evGW0@r2SCAN gives GaBNP in Pmc21 (uniaxially strained by -3.6% along [100]) a calculated Eg^dir of 1.540 eV.

hybrid DFT (HSE06) predicts that ScIrRhAl in I-4m2 has a cell volume per atom of 14.7 Å^3/atom.

MACE-MPA-0 (machine-learned potential) gives Zn4HgSTe4 in R3m (remark: without LO-TO splitting) a top zone-centre optical mode of 277 cm⁻¹.

hybrid DFT (HSE06) predicts that Cd4HgS2Se3 in R3m has a calculated band-gap energy of 0.96 eV.

DFT-LDA predicts that CuSbSn in F-43m has a polycrystalline longitudinal sound velocity of 3.645 km s⁻¹, a S-wave velocity of the polycrystalline material of 1.420 km s⁻¹ and an elastic Debye temperature θD of 171.5 K.

GFN1-xTB (tight binding) predicts that ZrWSSe3 in P3m1 (remark: doubtful: it relaxed to a cell whose proportions differ from the given one's by over 8%) has a lowest Γ-point phonon frequency excluding acoustic modes (imaginary reported as negative) of 19.03 cm⁻¹.

PET-OMat-S (machine-learned potential) gives NbMoRh2Al4 in P-4m2 a cell volume per atom of 15.2 Å^3/atom.

B1WC gives MgCdTeS in Pm a calculated band-gap energy of 2.00 eV.

PET-OMat-S+D3(BJ) (machine-learned potential) gives AgHg2GaSe4 in I-42m a ΔEf of -0.27 eV/atom.

DFT (PBEsol) predicts that Ti4CoPd in P4/mmm has a net magnetization of 0.07 Bohr magnetons per atom.

DFT (r2SCAN) predicts that Zr4HfGa in P4/mmm has a cell volume per atom of 21.7 Å^3/atom.

PBEsol+D3(BJ) gives ZnB2O4 in Cccm (remark: doubtful: it includes the strain energy of another functional's geometry) a ΔEf of -2.03 eV/atom.

r2SCAN+rVV10 gives NbAuAl in P-6m2 (at the lattice parameters of HfAuAl) a basal-plane ρλ of 24.39 10⁻¹⁶ Ω m² and a (ρλ)_c of 17.40 10⁻¹⁶ Ω m².

DFT (PBEsol) predicts that ordered Sc0.875Al0.125N in I4/mmm has a GH of 164.9 GPa, an isotropic Young's modulus in the Voigt–Reuss–Hill (VRH) scheme of 393.6 GPa, a stiffness matrix element C11 of 415.7 GPa, a stiffness matrix element C12 of 107.9 GPa, a stiffness matrix element C13 of 114.8 GPa and a stiffness matrix element C33 of 422.1 GPa.

hybrid DFT (HSE06) gives Mg2InSc3Cu6 in Immm an electronic density of states near the Fermi level (within about 0.4 eV) of 0.467 states/eV per atom and an excess enthalpy over a mechanical mixture of Fm-3m MgScCu2 and Fm-3m InScCu2 of 3.614 meV atom⁻¹.

r2SCAN+SOC gives Rh2CuSi in Immm an electronic density of states near the Fermi level (within about 0.4 eV) of 0.427 states/eV per atom.

DFT (PBEsol) gives Ti3MoRh2 in P4/mmm (at the lattice parameters of Ti3MoCu2) an e-ph resistivity at 300 K (I ∥ ab) of 19.72 uOhm cm, a phonon-limited resistivity along the c axis at 300 K of 30.77 uOhm cm, a λe-ph of 0.401 and an electron MFP at 300 K of 5.914 nm.

GW (G₀W₀@HSE06) gives Pb2SnSe2Te in P3m1 a calculated Eg^dir of 0.672 eV.

DFT (PBEsol) gives wurtzite CdSe (uniaxial ε_[1-100] = +2%, ε⊥ = 0) a calculated Eg^dir of 0.477 eV. Measurements on unstrained CdSe (P63mc) find a band gap of 1.7 eV (bulk).

DFT-LDA predicts that NiSi2 in Fm-3m (+2% biaxial strain in (001), no Poisson relaxation) has a basal-plane ρλ of 11.87 10⁻¹⁶ Ω m², a (ρλ)_c of 12.67 10⁻¹⁶ Ω m², a strain energy Es of 10.68 meV atom⁻¹ and an average in-plane normal stress (+ tensile, − compressive) of 6.396 GPa.

DFT (PBEsol) predicts that BiSbGeO5 in Cm has a total (electronic + ionic) dielectric constant of 36.4.

BEEF-vdW gives MgAu2SnSSe3 in Cm a ΔEf of -0.39 eV/atom.

DFT (r2SCAN) predicts that CsBaF3 in R3c has a cell volume per atom of 24.9 Å^3/atom.

DFT-LDA predicts that Sr2BN2I in R-3m (remark: doubtful) has a mh* (harmonic average over directions) of 3.242 m₀.

BLYP predicts that Ni2AgSn2 in P3m1 has a ΔEf of -0.02 eV/atom.

DFT (PBEsol) gives Sc2In2Y3N7 in R3m an elastic Debye temperature θD of 580.8 K.

hybrid DFT (HSE06) gives Ba3NiO4 in I4/mmm (at the lattice parameters of Ba3PtO4) a calculated Eg^dir of 3.690 eV.

hybrid DFT (HSE06) gives GePb2Si2C4Sn in P1 an average electron effective mass of 0.31 m₀.

TASK predicts that Ba3PCl3 in Pm-3m has a mh* (harmonic average over directions) of 0.472 m₀.

DFT (r2SCAN) predicts that TiCoRuCu in F-43m has a ΔEf of -0.09 eV/atom.

DFT (PBEsol) gives Cd2HgZnS4 in R3m (uniaxially strained by +3% along [1-100]) a lowest Γ-point phonon frequency excluding acoustic modes (imaginary reported as negative) of 25.85 cm⁻¹.

hybrid DFT (HSE06) predicts that Cd3HgZn2Te6 in P3m1 (at 0.5 GPa) has a cell volume per atom of 32.8 Å^3/atom.